formula, symmetry, case, theory, remark, result
ordered Ga0.5Al0.5Sb, P-4m2, "Rh_Ga defect, an ordered alloy", r²SCAN+rVV10, -, Bader charge of the Rh atom (defect charge +1) -0.41 e
supported Mn_5 cluster on bare RuAl(110), -, "lowest form found, unreacted with the surface", r²SCAN+rVV10, "this method missed its lab check; a larger cell may hold a lower, longer shape; the program warned about an electronic state; the slab's magnetism may be an artefact", energy to detach one atom as an isolated adatom 0.36 eV
V_O near the SiO2/relaxed Si0.25Ge0.75(001) interface, -, "2.9 Å into the amorphous SiO2 from interface 2, at a site bonded to 2 Si", HSE06, one site in one model, "net spin moment (charge state +1) 1 μB; shortest distance across the vacancy, Si-Si (charge state +1) 3.81 Å; largest Hirshfeld spin of one atom, on Si (charge state +1) 0.64 μB"
wurtzite AlN, P63mc, "Hf on Al's site next to Y on Al's site, charge +1", r2SCAN, "such values missed their lab check, which had only other elements", initial-state Al 2p binding-energy shift from the perfect crystal (one atom 2.8 Å from the defect's centre) 0.37 eV; initial-state Al 2p binding-energy shift from the perfect crystal (one atom 3.8 Å from the defect's centre) 0.79 eV; initial-state Al 2p binding-energy shift from the perfect crystal (mean over 2 atoms 4.1 Å from the defect's centre) 0.43 eV; initial-state Al 2p binding-energy shift from the perfect crystal (mean over 2 atoms 4.4 Å from the defect's centre) 0.56 eV; initial-state Al 2p binding-energy shift from the perfect crystal (one atom 6.1 Å from the defect's centre) 0.70 eV